Simulation summary

At the r2SCAN meta-GGA level, ordered Cd0.2Hg0.2Zn0.6S (R3m) shows a hole effective mass mh* harmonically averaged over directions of 0.436 m0.

At the r2SCAN meta-GGA level, ZrSnGe4Si2O16 (Cm) (-2.4% uniaxial strain along [001], other dimensions held) shows a hole effective mass mh* harmonically averaged over directions of 1.454 m0, an energy relative to the unstrained structure of 9.187 meV per atom and a uniaxial stress (tension positive) of -12.15 GPa.

At the GGA-PBE level, defect chalcopyrite ZnGa2Te4 shows a hole effective mass mh* harmonically averaged over directions of 0.208 m0.

At the GGA-PBE level, GeSi2O6 (C2) (remark: doubtful) shows a hole effective mass mh* harmonically averaged over directions of 3.640 m0.

At the GGA-PBE level, Ca2AgInO4 (P4/mmm) (remark: doubtful) shows a hole effective mass mh* harmonically averaged over directions of 0.637 m0.

According to optB88-vdW, MgIn2HfO6 (P-3m1) (remark: doubtful) has a hole effective mass mh* harmonically averaged over directions of 1.615 m0.

At the GGA-PBEsol level, ordered AlP0.25As0.25Sb0.5 (Cm) (on the lattice of Ga4PAsSb2) (remark: doubtful) shows a hole effective mass mh* harmonically averaged over directions of 0.230 m0.

According to GGA-PBE, GeSi5 (P3m1) (-1% uniaxial strain along [0001]) has a hole effective mass mh* harmonically averaged over directions of 0.208 m0, an energy relative to the unstrained structure of 1.146 meV per atom and a uniaxial stress (tension positive) of -1.729 GPa.